Simulation summary

Compound; Functional; Remark; Result
hexagonal Tm(101̄0) grown on tetragonal PrOI(001); r2SCAN+rVV10; this method failed a lab check: work of separation; work of separation 0.383 J/m²
P4mm PbTiO3(100) on F-43m GaSb(110); r2SCAN+rVV10; -; "work of separation 0.634 J/m²; shortest distance across 1.95 Å; interface dipole -0.551 eV"
trigonal Si₃N₄(101̄0) grown on cubic ScAuSn(110); r2SCAN+rVV10; -; "work of separation 1.96 J/m²; shortest distance across 2.00 Å; interface dipole -0.0302 eV"
Heusler Co₂MnGe(111) grown on rhombohedral Sb₂TeSe₂(0001); r2SCAN+rVV10; this method failed a lab check: work of separation; work of separation 2.43 J/m²
cubic SrTiO₃(100) grown on tetragonal SnO(001); r2SCAN+rVV10; -; "work of separation 0.552 J/m²; shortest distance across 3.11 Å; interface dipole 0.863 eV"
Tl(0001) coating on C-terminated tungsten carbide-type WC(0001); r2SCAN+rVV10; -; "work of separation 2.03 J/m²; work of adhesion (at most twice the metal's surface energy) 0.938 J/m²; contact angle 0 degrees; spacing 1.99 Å"
P63/mmc LiO(0001) on I-42d CuInS2(101); r2SCAN+rVV10; -; "work of separation 0.610 J/m²; shortest distance across 2.14 Å; interface dipole -2.04 eV"
fcc Rh(100) grown on cubic TmAu(110), lattice match 3; r2SCAN+rVV10; -; "work of separation 4.14 J/m²; shortest distance across 2.45 Å; contact potential 1.57 eV"
trigonal PtSe₂(0001) grown on cubic BaTe(100); r2SCAN+rVV10; this method failed a lab check: work of separation; work of separation 0.390 J/m²
cubic NiAl(110) grown on rhombohedral GaF₃(101̄4); r2SCAN+rVV10; this method failed a lab check: work of separation; work of separation 1.44 J/m²
tetragonal Nb₃B₂(100) grown on X₁-La₂SiO₅(010); r2SCAN+rVV10; this method failed a lab check: work of separation; work of separation 1.63 J/m²
cubic CoSi(100) grown on tetragonal AgGaSe₂(101); r2SCAN+rVV10; this method failed a lab check: work of separation; work of separation 1.31 J/m²
fcc Al(110) grown on orthorhombic La₄O₄Se₃(110), lattice match 2; r2SCAN+rVV10; this method failed a lab check: work of separation; work of separation 1.38 J/m²
orthorhombic BaB₂Se₆(001) grown on cubic Si(110), lattice match 2; r2SCAN+rVV10; -; "work of separation 1.11 J/m²; shortest distance across 2.31 Å; interface dipole -0.876 eV"
monoclinic NbSe₃(101̄) grown on tetragonal HfO₂(100); r2SCAN+rVV10; this method failed a lab check: work of separation; work of separation 0.483 J/m²
cubic GaAs(110) grown on cubic BaSnO₃(100), lattice match 3; r2SCAN+rVV10; -; "work of separation 1.01 J/m²; shortest distance across 1.89 Å; interface dipole 0.825 eV"